Q: What does PET-MAD-S 1.6 (machine-learned potential) give for IrInS4 in P2/m?
A: The minimum optical phonon frequency ω_min at the Γ point (imaginary modes negative) is 40.05 1/cm.

Q: What does r2SCAN+rVV10 give for Ba₂MnGa₂O₆ in R3̄m?
A: The magnetization M is 0.27 μB per atom.